Simulation summary

formula & space group & functional & result \\
\hline
Mg8Sb & I4/mmm & r²SCAN & smallest magnesium–magnesium separation d$_{min}$ 3.13 Å; distance between the nearest magnesium and antimony atoms 3.17 Å \\
LiPuF$_{6}$ & R$\bar{3}$ & r²SCAN & magnetic moment 0.4 μB per atom \\